orthorhombic moly disilicide (Pnma), (001)-oriented surface, Mo termination above Si / DFT (r2SCAN) / azimuthally averaged tensile surface stress: 0.6 N/m
monoclinic nickel diphosphide, (001)-oriented surface, P termination above Ni / DFT (r2SCAN) / azimuthally averaged tensile surface stress: 3.2 N/m
SmRu2B2 (Fddd), (001) surface, ending in Ru over SmB2 / DFT (r2SCAN) / azimuthally averaged tensile surface stress: 0.8 N/m
trigonal Sr$_3$Cu$_2$Zn$_2$As$_4$ (P$\bar{3}$m1), (0001)-oriented surface, Zn termination above As / DFT (r2SCAN) / azimuthally averaged tensile surface stress: 0.8 N/m
monoclinic Ca$_3$Si$_2$As$_4$ (P2$_1$/c), (10$\bar{1}$)-oriented surface, Si termination above SiAs / DFT (r2SCAN) / azimuthally averaged tensile surface stress: 0.6 N/m
fluorite-type platinum dialuminide (Fm$\bar{3}$m), (111)-oriented surface, Al termination above Pt / DFT (r2SCAN) / azimuthally averaged tensile surface stress: -1.4 N/m
pyrite copper disulphide, (100)-oriented surface, S termination above Cu / DFT (r2SCAN) / azimuthally averaged tensile surface stress: 2.0 N/m
orthorhombic La$_2$Co$_3$ (Cmce), (010)-oriented surface, La termination above Co / DFT (r2SCAN) / azimuthally averaged tensile surface stress: 0.5 N/m
tetragonal AgIn$_3$P$_2$Se$_2$ (P$\bar{4}$m2), (114)-oriented surface, AgIn$_3$P$_2$Se$_2$ termination above AgIn$_3$P$_2$Se$_2$ / r2SCAN+rVV10 / azimuthally averaged tensile surface stress: 0.5 N/m
Hf2CuGe4 (Cmcm), (001) surface, ending in Hf2CuGe4 over Hf2CuGe4 / DFT (r2SCAN) / azimuthally averaged tensile surface stress: 1.6 N/m
trigonal BaCa$_2$Sb$_2$ (P$\bar{3}$m1), (10$\bar{1}$0)-oriented surface, a half-occupied layer of Ba termination above CaSb / r2SCAN+rVV10 / azimuthally averaged tensile surface stress: -0.2 N/m
tetragonal GdCuAs$_2$ (P4/nmm), (102)-oriented surface, CuAs termination above Gd / DFT (r2SCAN) / azimuthally averaged tensile surface stress: -0.1 N/m